Simulation summary

C<sub>8</sub>H<sub>8</sub>N<sub>2</sub>Se in P2<sub>1</sub>/c was studied in r2SCAN+rVV10, where its 2p orbital population per C atom (occupied states) equals 2.7, its DOS-weighted average of E − E<sub>VBM</sub> over occupied C 2p states equals -5.47 eV, its 1s orbital population per H atom (occupied states) equals 0.7, its DOS-weighted average of E − E<sub>VBM</sub> over occupied H 1s states equals -6.36 eV, its 2p orbital population per N atom (occupied states) equals 3.3 and its DOS-weighted average of E − E<sub>VBM</sub> over occupied N 2p states equals -6.66 eV.
RaFeAtO6 in P312 was studied in r2SCAN+U, where its 3d orbital population per Fe atom (occupied states) equals 5.6, its DOS-weighted average of E − E<sub>VBM</sub> over occupied Fe 3d states equals -5.47 eV, its 6p orbital population per At atom (occupied states) equals 1.5, its DOS-weighted average of E − E<sub>VBM</sub> over occupied At 6p states equals -5.52 eV, its 2p orbital population per O atom (occupied states) equals 5.0 and its DOS-weighted average of E − E<sub>VBM</sub> over occupied O 2p states equals -2.32 eV.